[r2SCAN+rVV10] CsGdHgSe3 (Cmcm, no. 63): elastic stiffness C11 = 62.3 GPa, elastic stiffness C12 = 16.8 GPa, elastic stiffness C13 = 11.6 GPa, elastic stiffness C22 = 35.4 GPa, elastic stiffness C23 = 11.6 GPa, elastic stiffness C33 = 81.7 GPa
[r2SCAN+rVV10] C9H6CoN8O2 (C2, no. 5): elastic stiffness C46 = -1.3 GPa
[r2SCAN] HfFeRuGe (F-43m): elastic stiffness C11 = 378 GPa, elastic stiffness C12 = 142 GPa, elastic stiffness C44 = 105 GPa
[r2SCAN] TiTaMnRu (P4mm): elastic stiffness C11 = 472 GPa, elastic stiffness C12 = 119 GPa, elastic stiffness C13 = 122 GPa, elastic stiffness C33 = 466 GPa, elastic stiffness C44 = 91.0 GPa, elastic stiffness C66 = 98.5 GPa
[r2SCAN] SrMg2WN4 (Pmn2_1, no. 31): elastic stiffness C11 = 192 GPa, elastic stiffness C12 = 110 GPa, elastic stiffness C13 = 92.9 GPa, elastic stiffness C22 = 128 GPa, elastic stiffness C23 = 52.8 GPa, elastic stiffness C33 = 177 GPa
[r2SCAN+rVV10] C3H3AgN2O3S (P2_1/c, no. 14): elastic stiffness C11 = 25.5 GPa, elastic stiffness C12 = 26.3 GPa, elastic stiffness C13 = 32.0 GPa, elastic stiffness C22 = 51.4 GPa, elastic stiffness C23 = 41.5 GPa, elastic stiffness C33 = 122 GPa
[r2SCAN+rVV10] C8H9BrOS (P-1, no. 2): elastic stiffness C45 = -1.9 GPa, elastic stiffness C46 = -1.0 GPa, elastic stiffness C56 = -1.9 GPa
[r2SCAN] Ag2Au7 (P-31m, no. 162): elastic stiffness C11 = 181 GPa, elastic stiffness C12 = 130 GPa, elastic stiffness C13 = 119 GPa, elastic stiffness C33 = 186 GPa, elastic stiffness C44 = 20.6 GPa, elastic stiffness C15 = 9.5 GPa
[r2SCAN] CaZrZn2 (P4/mmm, no. 123): elastic stiffness C11 = 96.2 GPa, elastic stiffness C12 = 58.0 GPa, elastic stiffness C13 = 43.8 GPa, elastic stiffness C33 = 112 GPa, elastic stiffness C44 = 42.2 GPa, elastic stiffness C66 = 67.8 GPa
[r2SCAN] Sr3Mg7Sn4 (C2/m, no. 12): elastic stiffness C46 = -4.4 GPa
[r2SCAN] Mg (Im-3m): elastic stiffness C11 = 39.1 GPa, elastic stiffness C12 = 39.2 GPa, elastic stiffness C44 = 36.3 GPa
[r2SCAN] Zr2CO (C2/c): elastic stiffness C11 = 384 GPa, elastic stiffness C12 = 168 GPa, elastic stiffness C13 = 101 GPa, elastic stiffness C22 = 393 GPa, elastic stiffness C23 = 98.3 GPa, elastic stiffness C33 = 401 GPa